formula  space group  case  theory  result
MoCoGaC  P-6m2  -  HSE06 hybrid DFT  Voigt–Reuss–Hill shear modulus 105.6 GPa; isotropic Young's modulus in the Voigt–Reuss–Hill (VRH) scheme 272.2 GPa; structural energy difference relative to the P3̄m1 form 32.49 meV per atom; Hill-averaged Poisson ratio 0.289; longitudinal sound speed in the polycrystalline material 6.485 km s⁻¹; polycrystalline transverse sound velocity 3.533 km s⁻¹
Co₂Pd₃  Cmmm, no. 65  spins parallel  HSE06 hybrid DFT  magnetic moment per atom 0.99 μB/atom
Co₃Si  Cmcm, no. 63  -  PBEsol+DMFT  maximum long-time d-shell magnetic moment in the paramagnetic phase 0.866 Bohr magnetons; highest instantaneous on-site magnetic moment of the d electrons 1.608 Bohr magnetons; quasiparticle mass enhancement 2.039
BiPd₂Te  P6̄m2, no. 187  -1.2% uniaxial strain along [1-100]  DFT-LDA  D(E) averaged from about 0.2 eV below to about 0.2 eV above E_F 0.515 states/eV per atom; ⟨v_F⟩ 5.893 10⁵ m/s